Mg6GeO8 (Fm-3m), (100) surface | r²SCAN (remark: on (100), N next to Mg, H to Mg and O) | energy barrier for NH3 dissociation from the molecularly adsorbed state with the chosen functional 0.16 eV | NH3 dissociation TS energy (functional used in this trial) -1.44 eV